{"formula": "tetragonal VTlRb2Se4", "sg": "#121", "xc": "r2SCAN+rVV10", "nearest neighbours (V–Se) [Å]": 2.29, "nearest neighbours (Tl–Se) [Å]": 3.05, "nearest neighbours (Rb–Se) [Å]": 3.36}
{"formula": "trigonal TlIrS2O8", "sg": "#147", "xc": "r2SCAN", "mean electron mass [electron masses]": 7.80}